Simulation summary

When the gas-phase abstraction Hf(N(CH3)2)3Cp + CH3 → Hf(CH3NCH2)(N(CH3)2)2Cp + CH4 is calculated with ωB97X-D3(BJ), the reacting C-H bond length in reactant 1 is 1.11 angstrom, the Mayer bond order of the reacting C-H bond in the first reactant is 0.95, the q<sub>Hirshfeld</sub>(Hf) in the first reactant is 0.63 e and the Hirshfeld charge q(C) at the first reactant's reaction site is -0.07 e. When interstitial O near the interface of amorphous SiO<sub>2</sub> on amorphous InGaZnO<sub>4</sub> (model 2) (within amorphous SiO<sub>2</sub>, 0.4 Å off interface 2, attached to 2 O in charge state q = +2, to 1 Si and 2 Zn in charge state q = -2) is calculated with r²SCAN (remark: one site in one model; shallow levels aren't counted; includes a wider rearrangement of the stack; the defect moves or rebonds away from this site), the most stable defect charge state with the Fermi energy at the amorphous InGaZnO<sub>4</sub> valence-band edge is 2 e and the stable charge state at the CBM of amorphous InGaZnO<sub>4</sub> is -2 e.